{"compound": "reaction Ni(CH2CHCH2)(Cp)* → Ni(cyclo[CCHCHCHCH])(CH2CHCH2)* + H* on Ni/Si-terminated NiSi(010) (axes b < a < c)", "method": "r2SCAN+rVV10//rev-vdW-DF2", "remark": "this method puts whole depositions too far uphill; an adsorbate's ring lies on the surface, and has nearly left its metal", "surface reaction energy ΔE, each adsorbate in its own cell [eV]": -0.83}
{"compound": "the reaction Hf(CH3O)(MeCp)2(CH2)* → Hf(CH3O)(MeCp)2* + CH2* on Hf/N-terminated HfN(100)", "method": "r2SCAN+rVV10//rev-vdW-DF2", "remark": "this method puts whole depositions too far uphill", "surface reaction energy ΔE, each adsorbate in its own cell [eV]": 0.35}
{"compound": "elementary step CF3C(O)CC(CF3)O* → CF2C(O)CC(CF3)O* + F* on the Al/Cu-terminated θ-CuAl2(101) surface", "method": "optB88-vdW//rev-vdW-DF2", "remark": "not checked against measurements", "surface reaction energy ΔE, each adsorbate in its own cell [eV]": -1.40}
{"compound": "reaction ZrI* + H* → Zr* + HI* on Si-terminated ZrSi2(021) (axes c < a < b)", "method": "RPBE//rev-vdW-DF2", "remark": "this method puts whole depositions too far uphill", "surface reaction energy ΔE, each adsorbate in its own cell [eV]": 2.52}
{"compound": "elementary step SiFCH3* → SiCH3* + F* at the Co/Si-terminated (110) surface of CoSi2", "method": "RPBE//rev-vdW-DF2", "remark": "not checked against measurements", "surface reaction energy ΔE, each adsorbate in its own cell [eV]": -0.23}
{"compound": "the reaction Ru(CH3C(O)CHC(CH2)O)(acac)2* → Ru(acac)2* + CH3C(O)CHC(CH2)O* on Al/Ru-terminated RuAl(110)", "system": "acac: acetylacetonate", "method": "RPBE//rev-vdW-DF2", "remark": "this method puts whole depositions too far uphill", "surface reaction energy ΔE, each adsorbate in its own cell [eV]": -0.42}
{"compound": "porous organosilica glass (SiCOH) with Me/Si = 2/3 (simulation cell: Si27C18O45H54)", "system": "reaction Si-CH3 + HBr → Si-Br + CH4 of one molecule with one Si-CH3 bond, single site chosen for a low-energy transition state: bond length 1.84 Å, Si under attack with 3 O and 1 C neighbors, departing C with 3 H and 1 Si neighbors and angles to the bond of 111°, 111° and 112°", "method": "r2SCAN+rVV10", "remark": "this method missed its lab check on reaction energies; the glass is a bond-switching model", "reaction energy (relative to the gas-phase molecule and pristine glass, by-product in the gas phase, negative if exothermic) [eV]": -1.04}
{"compound": "bare monoclinic ZrO2(-111)", "system": "reaction Zr(NMe2)4 → Zr(NMe2)3* + NMe2* (dissociative adsorption), 1.33 nm² cell", "method": "r2SCAN+rVV10", "remark": "not checked against measurements; other bonds change too", "E_rxn of the product vs. separated reactants [eV]": -2.97}
{"compound": "α-AlF3(01-12) (CN = 5 site)", "system": "ligand transfer F* + TiCl4 → Cl* + TiFCl3, which hands Cl to a top Al atom (originally bonded to 5 F; already with 1 Cl in place of as many F), periodic surface cell, 1.92 nm² in area", "method": "r2SCAN+rVV10", "remark": "not checked against measurements; other bonds change too; the ligand ends on another atom", "energy of the separated products relative to the separated reactants [eV]": 0.13}
{"compound": "CH3OH* → CH2OH* + H* step on Mo(110) with a PhCH3 precoverage of 1.1 nm⁻²", "system": "slab area 1.75 × 10⁻¹⁴ cm² per cell", "method": "optB88-vdW//rev-vdW-DF2", "remark": "not checked against measurements", "surface reaction energy ΔE, each adsorbate in its own cell [eV]": -0.28}
{"compound": "AlN(0001), with three F for every four top Al atoms", "system": "etch step *AlF2 + *N + HF(g) + HF(g) → *AlF2-F + *N-H + HF(g), where F is shared with Al (HF splitting its H-F bond over AlF2 and N, with a second HF as the proton's relay), simulation box with 1.00 nm² in-plane area", "method": "rev-vdW-DF2//r2SCAN+rVV10", "remark": "not checked against measurements; other bonds change too; the polar slab has an unscreened field", "E_rxn (non-interacting products minus non-interacting reactants) [eV]": -1.23}
{"compound": "SnF4(001) facet", "system": "ligand transfer F* + BCl3 → Cl* + BFCl2, which hands Cl to a top Sn atom (originally bonded to 6 F; already with 2 Cl in place of as many F), periodic surface cell, 1.65 nm² in area", "method": "RPBE//r2SCAN+rVV10", "remark": "not checked against measurements; a state may be metastable", "overall reaction energy for the lowest-energy surface structure found, separated reactants to separated products [eV]": -0.36}
{"compound": "reaction Pt(MeCp)(CH3)3* → Pt(cyclo[C(CH2)CHCHCHCH])(CH3)3* + H* on Pt(111)", "method": "optB88-vdW//rev-vdW-DF2", "remark": "this method puts whole depositions too far uphill; an adsorbate's ring lies on the surface, and has nearly left its metal", "surface reaction energy ΔE, each adsorbate in its own cell [eV]": -1.22}
{"compound": "Si2N2O in the amorphous state", "system": "reaction Si-O + H2S → Si-SH + H-O of one molecule with one Si-O bond, mean from a sample of 3 typical bonds", "method": "r2SCAN on r2SCAN+rVV10 geometries", "remark": "the same calculation in r2SCAN+rVV10 missed its lab check on reaction energies; a learned potential made the glass; at some sites the attacked bond doesn't fully break", "product-state energy with the free molecule plus empty glass as the zero of energy (negative = more stable) [eV]": 3.07}
{"compound": "Ta(CH3)Cl2* → TaCl2* + CH3* on TaN(10-11) (ε phase, N-term.)", "method": "rev-vdW-DF2", "remark": "this method puts whole depositions too far uphill", "surface reaction energy ΔE, each adsorbate in its own cell [eV]": -0.19}
{"compound": "reaction SiH2Cl2* → SiH2Cl* + Cl* on Si-terminated IrSi(011) (axes b < a < c) precovered with 8.9 Cl per nm²", "system": "slab area 1.57 × 10⁻¹⁴ cm² per cell", "method": "rev-vdW-DF2", "remark": "not checked against measurements; the layer rearranges into a higher form than its reference, and a lower one may exist", "surface reaction energy ΔE, each adsorbate in its own cell [eV]": -0.06}
{"compound": "the reaction Mo(NH)I2* → Mo(HI)NI* on Mo/N-terminated β-Mo2N(001)", "method": "rev-vdW-DF2", "remark": "this method puts whole depositions too far uphill; the program warned about an electronic state", "surface reaction energy ΔE, each adsorbate in its own cell [eV]": 2.40}
{"compound": "hydroxylated wurtzite ZnO(10-10), with 3.0 terminal OH, 3.0 bridging OH and 3.0 H2O per nm²", "system": "reaction O-H* + Si2Cl6 → O-Si(SiCl3)Cl2* + HCl (first ligand exchange; SiCl3 = trichlorosilyl), 1.34 nm² cell", "method": "HSE06-D3(BJ)//r2SCAN+rVV10", "remark": "not checked against measurements", "reaction energy with both reactants and products at infinite separation [eV]": -1.02, "pre-desorption reaction energy, from separated reactants to adsorbed products [eV]": -1.19, "ΔE_des of the gaseous product [eV]": 0.16}
{"compound": "GeSe2 in the amorphous state", "system": "reaction Se-Se + HCl → Se-Cl + H-Se of one molecule with one Se-Se bond, mean from a sample of 3 typical bonds", "method": "rev-vdW-DF2 on r2SCAN+rVV10 geometries", "remark": "the same calculation in r2SCAN+rVV10 missed its lab check on reaction energies; a learned potential made the glass; many such bonds gave no path; at some sites the attacked bond doesn't fully break", "product-state energy with the free molecule plus empty glass as the zero of energy (negative = more stable) [eV]": 0.53}
{"compound": "fluorinated α-Al2O3(0001) with 15.3 F/nm²", "system": "ligand transfer F* + AlCl(CH3)2 → CH3* + AlFCl(CH3), which hands CH3 to a top Al atom (originally bonded to 3 O and 3 F; already with 2 CH3 in place of as many F), periodic surface cell, 1.37 nm² in area", "method": "r2SCAN+rVV10", "remark": "not checked against measurements; a surface atom is also pulled from its site; other bonds change too", "energy of the separated products relative to the separated reactants [eV]": 1.77, "energy of the adsorbed product state with respect to the separated reactants [eV]": 0.53, "energy change on desorption of the gaseous product [eV]": 1.25}
{"compound": "otherwise H-terminated Si(001)-(2×1)", "system": "reaction InCl3(g) → InCl2* + Cl* (dissociative adsorption) at neighbouring atoms of two dimers in one row (bare Si and bare Si), slab model with a 2.36 nm² lateral cell", "method": "r2SCAN+rVV10", "remark": "not checked against measurements", "reaction energy with the separated reactants as the zero of energy, to the product [eV]": -3.25}
{"compound": "the reaction Rh(CH2CHCH)(CO)2* → Rh(CO)2* + CH2CHCH* on Rh(100)", "method": "r2SCAN+rVV10//rev-vdW-DF2", "remark": "this method puts whole depositions too far uphill", "surface reaction energy ΔE, each adsorbate in its own cell [eV]": -0.33}
{"compound": "Ga2O3 in the amorphous state", "system": "reaction Ga-O + H2S → Ga-SH + H-O of one molecule with one Ga-O bond, local geometry of one site picked for low-energy transition and final states: 1.79 Å bond from the attacked Ga (4 O ligands) to the leaving O (bound to 2 Ga, 103° apart)", "method": "rev-vdW-DF2 on r2SCAN+rVV10 geometries", "remark": "the same calculation in r2SCAN+rVV10 missed its lab check on reaction energies; a learned potential made the glass; other bonds change too; the search is unsure in glasses with a metal; the molecule falls apart with next to no barrier; the attacked bond doesn't fully break", "product-state energy with the free molecule plus empty glass as the zero of energy (negative = more stable) [eV]": -0.84}
{"compound": "the reaction H2* → 2 H* on Ru(0001) precovered with 5.9 CO per nm²", "system": "1.02 nm² cell", "method": "RPBE//rev-vdW-DF2", "remark": "not checked against measurements", "surface reaction energy ΔE, each adsorbate in its own cell [eV]": -0.59}